First-principles data

With evGW0@r2SCAN, we obtain for Pb3STe2 (space group C2/m, #12) a theoretical VBM–CBM gap of 0.81 eV.
With DFT-r2SCAN, we obtain for the (100) surface of PuCu2Si2 (space group I4/mmm) (5.9 Å film) (remark: not the ground state) a work function Φ of 4.03 eV.
Calculations on Ba3SrCu4O6 (space group P1, #1) with DFT-PBEsol yield an electron effective mass of 0.84 m0.
With MACE-MPA-0 (machine-learned potential), we obtain for a (001) slab of TaNiGe (space group Pnma, #62) (14.2 Å thick) a surface energy per unit area of 2.24 J/m².
As measured, bulk V2AlC (MAX phase, P63/mmc) has a band gap of 0 eV (a metal, no gap). Calculations on the (11-20) surface of V2AlC (space group R3m) (5.8 Å film) with DFT-HSE06 yield a theoretical VBM–CBM gap of 0.00 eV.
Calculations on a neutral vanadium vacancy (Vac_V) (site 3 of 3) in TaV5C6 (space group C2/m, #12) (36-atom cell, chemical potentials of the pure elements) with SG4 (remark: doubtful: it includes the strain energy of another functional's geometry) yield a formation energy of 5.24 eV.
Calculations on AuBS2 (space group P21, #4) with DFT-r2SCAN yield a directional harmonic mean hole mass ⟨1/m_h*⟩⁻¹ of 0.674 m0, a Hill-averaged shear modulus G_H of 31.95 GPa, a Young's modulus (Voigt–Reuss–Hill average) of 80.27 GPa, a ν (Hill average) of 0.256, a longitudinal acoustic velocity (polycrystalline average) of 3.958 km/s and a polycrystalline transverse sound velocity of 2.266 km/s.
Calculations on LaZnGe (space group I-4m2, #119) with DFT-HSE06 yield a theoretical VBM–CBM gap of 0.00 eV.
Calculations on the (100) surface of CdHg4STe4 (space group Imm2) (9.0 Å film) with HSE12s yield an ionisation energy of 5.64 eV.
Calculations on Ni substituting for Cu in Rh3CuAl4 (space group Pmmm) (1 in 4) with DFT-HSE06 yield a substitution energy of -0.82 eV.
With PET-OMat-S (machine-learned potential), we obtain for Co3PtNi2 (space group I41/amd, #141) a lowest ω_opt(Γ) (< 0 if imaginary) of 84.07 cm⁻¹.
With HSEsol, we obtain for a (11-20) slab of RbNiBr3 (space group P63/mmc, #194) (10.9 Å thick) (remark: not the ground state) a net magnetization of 0.40 Bohr magnetons per atom.
Calculations on Gd2Si2O7 (space group C2/m, #12) with PBEsol+U yield a largest single-site spin moment (m_max) of 6.847 μB.
Calculations on the (010) surface of CdZn4Se2Te3 (space group Cm) (8.5 Å film) with DFT-HSE06 yield a mean NN distance of 2.521 Å, a slab thickness between the outermost nuclei of 7.157 Å and a minimum atomic pair distance r_min of 2.401 Å.
With DFT-HSE06, we obtain for a (110) slab of Fe2CoAl (space group F-43m, #216) (6.0 Å thick) a work function Φ of 4.74 eV.
Calculations on Ta2Cu (space group Fmmm, #69) with DFT-PBEsol yield a volume of 15.6 A^3/atom.
With r2SCAN+SOC, we obtain for a (100) slab of TiTa (space group Cmmm, #65) (9.3 Å thick) (remark: doubtful: the cells may differ in a second way, such as a distortion that only some of them made, so their differences needn't come from the stated change) a N(E) within ~0.2 eV of E_F of 1.528 states/eV per atom.
Calculations on a neutral Y antisite on the In site (Y_In) in BaYIn2 (space group P4/mmm, #123) (32-atom cell, chemical potentials of the pure elements) with DFT-r2SCAN yield a formation energy of 1.59 eV.
Calculations on CsAgF3 (space group Cmmm, #65) with DFT-PBEsol yield a N(E) within ~0.4 eV of E_F of 0.263 states/eV per atom.
Calculations on HfZrGa2 (space group I-4m2, #119) with MACE-MPA-0 (machine-learned potential) yield a volume of 18.9 A^3/atom.
Calculations on a neutral Rh vacancy (V_Rh) in Rh4ZnGe2 (space group P4/mmm, #123) (periodic cell with 28 atoms) with DFT-PBEsol yield a N(E) within ~0.4 eV of E_F of 0.369 states/eV per atom.
Calculations on Cl substituting for F (next to 1 Sn) in Rb2PbSnF6 (space group R3) (1 in 24) with DD-PBE0 yield a theoretical largest energy gap near the Fermi level of 6.060 eV and a theoretical E_gap (HOMO-LUMO) of 6.060 eV.
With r2SCAN+D4, we obtain for a (100) slab of Cs2Rb2OAt2 (space group I4/mmm, #139) (11.3 Å thick) a surface energy per unit area of 0.19 J/m².
Calculations on the (100) surface of Y3CTe (space group Cmcm) (7.6 Å film) with DFT-r2SCAN yield a surface energy per unit area of 1.18 J/m².